First-principles data

Within ωB97M-V/SMD//B3LYP-D4 with no outer waters, aqueous [Pb(C3H4N2)2(H2O)2]²⁺ (distorted seesaw, singlet, ligand bound by 2 ring N, protonated at ring N ×2; ligand, in any protonation state: imidazole) is found to have a lowest Wiberg bond order from Pb to the ligand's ring N of 0.41, a highest Wiberg bond order from Pb to the ligand's ring N of 0.42, a smallest Pb–O(water) Wiberg bond index (WBI) of 0.20 and a max. WBI(Pb–OH2) of 0.21.